When LiInTe2 (P3m1) (+1.5% biaxial strain in the (0001) plane) is calculated with DFT (PBE), the energy relative to the unstrained cell is 2.972 meV/atom and the mean in-plane stress, positive in tension is 0.796 GPa.